DFT (PBEsol) run on rhombohedral Sc₄PdCu₂Ga intermetallic (R3̄m), Ga_Sc× (8-fold site), simulation box of 32 atoms finished: density of states within about 0.4 eV of the Fermi energy = 0.711 states/eV per atom
MVS run on La6IrTe2 (P31m), neutral La interstitial, 27-atom cell finished: density of states within about 0.4 eV of the Fermi energy = 0.918 states/eV per atom
DFT (PBEsol) run on hexagonal magnesium tantalum boride (MgTa₃B₈) (P6/mmm) finished: density of states within about 0.4 eV of the Fermi energy = 0.232 states/eV per atom
DFT (PBEsol) run on cubic radium yttrium molybdenum oxide (Ra₂YMoO₆) (Fm3̄m), V_O×, simulation box of 30 atoms finished: density of states within about 0.4 eV of the Fermi energy = 0.489 states/eV per atom
DFT (PBEsol) run on tetragonal lanthanum ruthenium palladium silicide (LaRuPdSi₂) (I4̄m2), Ba_La, substitution level 1/9 finished: density of states within about 0.4 eV of the Fermi energy = 0.551 states/eV per atom
HSE06 hybrid DFT run on tetragonal Ba₂MgZn₃Al₄ intermetallic (P4̄m2), V_Zn× (5-fold site), simulation box of 30 atoms finished: density of states within about 0.4 eV of the Fermi energy = 0.430 states/eV per atom
OFR2 run on tetragonal Ti₃Cu₂Al intermetallic (P4/mmm) finished: density of states within about 0.4 eV of the Fermi energy = 1.051 states/eV per atom
DFT (PBEsol) run on orthorhombic Au₄InSn₂ intermetallic (Pbam), Pt_Au (next to 2 Au, 2 In and 3 Sn), substitution level 1/16 (remark: doubtful) finished: density of states within about 0.4 eV of the Fermi energy = 0.328 states/eV per atom
r²SCAN+SOC run on HfTaS2Se2 (P-3m1), I substituting for Se, 1 in 8 finished: density of states within about 0.4 eV of the Fermi energy = 0.299 states/eV per atom
vdW-DF-C09 run on TiNbN2 (P2/m) finished: density of states within about 0.4 eV of the Fermi energy = 0.436 states/eV per atom
BEEF-vdW run on hexagonal ZrAuZn₄ intermetallic (P6/mmm), Nb_Zr, substitution level 1/6 finished: density of states within about 0.4 eV of the Fermi energy = 0.421 states/eV per atom
DFT (PBEsol) run on orthorhombic TiCoPtCu intermetallic (Pmmm), Cd_Cu, substitution level 1/8 finished: density of states within about 0.4 eV of the Fermi energy = 0.565 states/eV per atom
MS0 run on Zr3Co4Ge4 (C2/m), Zn substituting for Co, 1 in 12 finished: density of states within about 0.4 eV of the Fermi energy = 0.527 states/eV per atom
HISS run on CaCu7O12 (Im-3) finished: density of states within about 0.4 eV of the Fermi energy = 0.208 states/eV per atom
MVS run on triclinic W₂Nb₂S₇Te (P1) finished: density of states within about 0.4 eV of the Fermi energy = 0.443 states/eV per atom
rMS-RPBEl run on trigonal calcium magnesium hafnium nitride (CaMg₂Hf₉N₃) (P3̄m1) finished: density of states within about 0.4 eV of the Fermi energy = 0.595 states/eV per atom
HSE06 hybrid DFT run on hexagonal calcium lanthanum telluride (CaLa₃Te₄) (P6₃/mmc), Se_Te (next to 3 Ca and 3 La), 3.12% Se-doped finished: density of states within about 0.4 eV of the Fermi energy = 0.458 states/eV per atom
GFN1-xTB (tight binding) run on triclinic W₂Nb₂Se₇Te (P1) finished: density of states within about 0.4 eV of the Fermi energy = 0.629 states/eV per atom
DFT (PBEsol) run on orthorhombic iridium cobalt silicide (Ir₃CoSi₂) (Pmc2₁), Co_Ir× (next to 8 Ir and 5 Si), simulation box of 24 atoms finished: density of states within about 0.4 eV of the Fermi energy = 0.708 states/eV per atom, electron spin polarization in an energy window around EF = -5.52 %, total spin moment per cell = 2.335 Bohr magnetons, maximum local spin moment = 0.524 Bohr magnetons
r2SCAN meta-GGA run on cubic NbIr₃ intermetallic (Pm3̄m), In_Ir, substitution level 1/24 finished: density of states within about 0.4 eV of the Fermi energy = 0.383 states/eV per atom
TASK run on hexagonal Rh₆HfSiP₃ (P6̄), C_P, 11.1% C-doped finished: density of states within about 0.4 eV of the Fermi energy = 0.391 states/eV per atom
r²SCAN+rVV10 run on tetragonal Mg₅RhAg intermetallic (P4/mmm), Pd_Rh, substitution level 1/4 finished: density of states within about 0.4 eV of the Fermi energy = 0.393 states/eV per atom
TM run on V7Rh (Im-3m), Pt substituting for Rh, 1 in 4 finished: density of states within about 0.4 eV of the Fermi energy = 1.225 states/eV per atom
HSE06 hybrid DFT run on tetragonal titanium nickel antimonide (TiNi₉Sb₂) (P4/mmm), V_Ni× (site 3 of 4), simulation box of 48 atoms finished: density of states within about 0.4 eV of the Fermi energy = 0.412 states/eV per atom
r2SCAN meta-GGA run on V3Mo5N8 (P-6m2), In substituting for Mo (site 1 of 3), 6.67% In finished: density of states within about 0.4 eV of the Fermi energy = 0.406 states/eV per atom
DFT (PBEsol) run on monoclinic MgSc₃Ni₈ intermetallic (Cm), Co_Ni (site 1 of 4), substitution level 1/24 finished: density of states within about 0.4 eV of the Fermi energy = 0.871 states/eV per atom, electron spin polarization in an energy window around EF = -1.79 %, maximum local spin moment = 0.323 Bohr magnetons
BEEF-vdW run on Cr3C2 (Cmcm), W substituting for Cr (site 1 of 2), 1 in 18 finished: density of states within about 0.4 eV of the Fermi energy = 0.785 states/eV per atom
r2SCAN meta-GGA run on Ta3Nb2TiC6 (P-1), neutral Ti-on-Ta antisite (site 2 of 2), 24-atom cell finished: density of states within about 0.4 eV of the Fermi energy = 0.326 states/eV per atom
DFT (PBEsol) run on tetragonal Y₃PtAg₂ intermetallic (P4/mmm) finished: density of states within about 0.4 eV of the Fermi energy = 0.726 states/eV per atom
TM run on trigonal molybdenum chromium nitride (Mo₇CrN₈) (P3m1), W_Mo (site 3 of 3), substitution level 1/14 finished: density of states within about 0.4 eV of the Fermi energy = 0.412 states/eV per atom
GFN1-xTB (tight binding) run on NiAs-type TiSe, Te_Se, substitution level 1/18 finished: density of states within about 0.4 eV of the Fermi energy = 3.817 states/eV per atom
SOGGA11 run on tetragonal barium iron carbide (BaFe₂C₂) (I4/mmm), Mn_Fe, substitution level 1/10 finished: density of states within about 0.4 eV of the Fermi energy = 0.802 states/eV per atom